Crystal  Space group  System  Method  Average B–Si bond length (4 bonds of the defect B, 64-site supercell, single k-point) [angstrom]
diamond cubic Si  Fd-3m  B on Si's site next to interstitial Mn, charge 0, Cs but nearly C3v symmetry  RPBE at r2SCAN's lattice  2.125